First-principles data

Within WC, Mg₆S₅Te in R3, #146 is found to have a hole mass (harmonic mean over directions) of 0.835 m_e. Sn₃PtS₃Se₅ in P3m1, #156 was studied in v2-sregTM, where its hole mass (harmonic mean over directions) equals 1.203 m_e.